Relaxed structures from a DFT study of the gas-phase ligand exchange IrH(CO)4 + SiH3N(CH3)2 → Ir(N(CH3)2)(CO)4 + SiH4

They can include metastable forms and fragments. Learned potentials proposed many of the starting structures.

A free molecule (6 C, 6 H, 1 Ir, 1 N and 4 O atoms, singlet), relaxed in ωB97X-D3(BJ):
18
pbc="F F F"
Ir 0.334 -0.696 -0.908
C -1.543 0.488 1.119
H -1.721 0.808 2.162
H -2.204 -0.37 0.925
H -1.882 1.32 0.463
N -0.145 0.127 0.958
C 0.688 1.249 1.355
H 0.57 2.157 0.721
H 0.437 1.544 2.39
H 1.755 0.98 1.342
C -0.957 -2.118 -0.47
O -1.688 -2.945 -0.198
C -0.175 1.029 -1.651
O -0.483 2.051 -2.053
C 2.11 -1.072 -0.145
O 3.126 -1.304 0.311
C 0.767 -1.428 -2.641
O 1.011 -1.821 -3.682
